First-principles data

formula	space group	system	functional	volume [Å³ per atom]
tetragonal Y$_{2}$N	I4$_{1}$/amd	-	DFT-r2SCAN	20.8
orthorhombic Al$_{3}$Pd$_{2}$Ag$_{2}$	Imm2	-	PET-OMAD-S (machine-learned potential)	15.2
tetragonal CuTaTi	P4/nmm	-	DFT-r2SCAN	15.5
cubic Cr$_{4}$NbZr	F$\bar{4}$3m	-	DFT-PBEsol	14.0
Sc2CoPt3Ag2	Fmmm	-	PET-OMat-S (machine-learned potential)	16.1
tetragonal Ir$_{2}$Nb	I4$_{1}$/amd	-	DFT-HSE06	15.7
tetragonal AlGaScN$_{3}$	I4mm	pressurized to 16 GPa	DFT-r2SCAN	9.3
monoclinic Nb$_{4}$W	C2/m	-	r²SCAN+SOC	17.5
monoclinic Rh$_{3}$YLa$_{2}$C$_{6}$	C2	-	DFT-HSE06	14.3
tetragonal ZrScO	P4/nmm	-	DFT-HSE06	15.2
Na2HgSe2	I4/mmm	-0.8% biaxial strain in the (001) plane	DFT-r2SCAN	29.0
tetragonal Ta$_{2}$Si (ditantalum silicide)	P4/nmm	-	BEEF-vdW	16.7
cubic Sn$_{4}$Cr	Im$\bar{3}$m	-	DFT-r2SCAN	25.6
monoclinic Ta$_{2}$Se$_{3}$	P2$_{1}$/m	(010)-plane biaxial strain: -3%	DFT-PBEsol	18.6
trigonal Zn$_{2}$HgBe$_{3}$Te$_{6}$	P3m1	-	PET-OMat-S+D3(BJ) (machine-learned potential)	25.9
monoclinic ordered Ga$_{0.25}$Al$_{0.5}$In$_{0.25}$As$_{0.5}$P$_{0.25}$Sb$_{0.25}$	Pm	-	DFT (LDA)	24.4